Calculated properties

layered hexagonal ZnO alloyed with Li and Y (8.33% and 8.33% of the cation sublattice, respectively), flat layers imposed, fully relaxed, single Zn<sub>40</sub>Li<sub>4</sub>Y<sub>4</sub>O<sub>48</sub> SQS; DFT-LDA (remark: the same calculation in HSE06 missed its lab check); calculated band gap (counting any defect levels) 1.05 eV